Simulation summary

hydroxylated (101) face of α-cristobalite SiO₂ with 4.9 OH nm⁻² present as single silanols, band of the O-H stretch of OH bonded to In (2 modes per cell) at the reacting site before the step In-O-H* + HfCl4 → In-O-HfCl3* + HCl (earlier: InMe3 binds at O-H and loses Me as CH4, then H2O replaces the grafted group's Me with OH, releasing CH4 (twice)), A_cell = 1.6 nm² by r²SCAN+rVV10 (remark: such values missed their lab check in r2SCAN+rVV10) → ν̃_harm of the band's lowest-wavenumber component 3800 cm-1, highest harmonic frequency in the band 3819 cm-1